NbVI₆ (P3̄1m), neutral Li at an interstitial site (Liᵢ), 24-atom supercell; PBEsol+DMFT; largest long-lived d-shell local moment in the paramagnetic state 2.834 μB; highest instantaneous on-site magnetic moment of the d electrons 3.021 μB
Cu₄Al₇NiO₁₆ (Cmm2), two solute atoms near each other; PBEsol+DMFT; largest long-lived d-shell local moment in the paramagnetic state 0.951 μB; highest instantaneous on-site magnetic moment of the d electrons 1.355 μB
CrAlSe₃ (Cmc2₁), freestanding sheet, 2 layers thick; PBEsol+DMFT; largest long-lived d-shell local moment in the paramagnetic state 3.258 μB; highest instantaneous on-site magnetic moment of the d electrons 3.454 μB
ruthenium monoboride (RuB) (P6₃/mmc), (101̄0) surface, 4.9 Å slab; PBEsol+DMFT; largest long-lived d-shell local moment in the paramagnetic state 0.125 μB; highest instantaneous on-site magnetic moment of the d electrons 1.527 μB; m*/m_band 1.185
VZn₇ (Fm3̄m); PBEsol+DMFT; largest long-lived d-shell local moment in the paramagnetic state 1.425 μB; highest instantaneous on-site magnetic moment of the d electrons 2.461 μB
ZrNbRuC (P6̄m2), Ti at the Nb position (Ti_Nb), 1-in-8 replacement; PBEsol+DMFT; largest long-lived d-shell local moment in the paramagnetic state 0.102 μB; highest instantaneous on-site magnetic moment of the d electrons 1.674 μB
NiAuSn₄ (P4/mmm), (101) surface, 7.4 Å slab; PBEsol+DMFT; largest long-lived d-shell local moment in the paramagnetic state 0.052 μB; highest instantaneous on-site magnetic moment of the d electrons 0.964 μB; m*/m_band 1.077
AgNi2AsO6 (R3), neutral As interstitial, 40-atom cell; PBEsol+DMFT; largest long-lived d-shell local moment in the paramagnetic state 1.891 μB; highest instantaneous on-site magnetic moment of the d electrons 1.925 μB
WPt₁₄Pd (P4/mmm), neutral W antisite on the Pt site (W_Pt) (site 2 of 5), 32-atom supercell; PBEsol+DMFT; largest long-lived d-shell local moment in the paramagnetic state 0.080 μB; highest instantaneous on-site magnetic moment of the d electrons 0.769 μB
Ta11MoMn4Ga8C8 (P3m1); PBEsol+DMFT; largest long-lived d-shell local moment in the paramagnetic state 0.879 μB; highest instantaneous on-site magnetic moment of the d electrons 2.072 μB
Pt₅In (P6̄2m), Co at the Pt position (Co_Pt) (next to 3 In and 9 Pt), 6.67% Co substitution; PBEsol+DMFT; largest long-lived d-shell local moment in the paramagnetic state 1.808 μB; highest instantaneous on-site magnetic moment of the d electrons 1.958 μB
Mn₄PdNi₅ (Pmmm); PBEsol+DMFT; largest long-lived d-shell local moment in the paramagnetic state 3.569 μB; highest instantaneous on-site magnetic moment of the d electrons 3.719 μB
VFeIrRh (I4̄m2); PBEsol+DMFT; largest long-lived d-shell local moment in the paramagnetic state 1.560 μB; highest instantaneous on-site magnetic moment of the d electrons 2.272 μB
Nb₃Si₂ (P4/mbm); PBEsol+DMFT; largest long-lived d-shell local moment in the paramagnetic state 0.131 μB; highest instantaneous on-site magnetic moment of the d electrons 1.731 μB
TaWV₂S₈ (Pmm2); PBEsol+DMFT; largest long-lived d-shell local moment in the paramagnetic state 0.868 μB; highest instantaneous on-site magnetic moment of the d electrons 1.942 μB
Cs₂RhF₄Cl₂ (I4/mmm), neutral Cs vacancy (V_Cs), 36-atom supercell; PBEsol+DMFT; largest long-lived d-shell local moment in the paramagnetic state 0.922 μB; highest instantaneous on-site magnetic moment of the d electrons 1.454 μB